Formula; Case; Theory; Remark; Result
HfO2(001) (monoclinic, fluorinated, bridging F: 7.6 nm⁻²); "surface O atom (bonded to 2 Hf, and to Ti of the adsorbate; 0.2 Å below the adsorbate-free surface's top heavy atom) beside intact adsorbed TiCl4, coverage 0.95 per nm²"; r²SCAN ΔSCF on r²SCAN+rVV10 geometries; "its lab check passed, but had no case like this; one of several forms of this termination; the surface is metastable, as it has a lower form"; "E_B(O 1s) (adsorbate-free surface E_vac = 0, calibrated to one experimental line) 536.64 eV; O 1s relative binding energy (substrate line set to zero) 0.20 eV; initial-state contribution to the substrate-referenced oxygen 1s binding-energy shift 0.21 eV; O 1s XPS shift due to final-state effects, measured from the substrate's own peak -0.01 eV"
a-InGaO (In:Ga = 3:1); "Ga atom (bonded to 4 O; 3.10 Å from the defect) at interstitial H (charge +1; as a hydroxyl; nearest metals In at 2.7 Å, In at 2.7 Å, In at 2.8 Å, Ga at 3.1 Å and In at 3.5 Å)"; r²SCAN; "such values missed their lab check; a learned potential made the glass"; "C_Q (e²qQ/h) of ⁷¹Ga -9.3 MHz; EFG tensor asymmetry 0.87"